Simulation summary

Compound & Space group & Method & ΔH$_f$ [eV per atom] \\
\hline
AlGa$_2$N$_3$ & Cm & GGA-PBEsol & -0.91 \\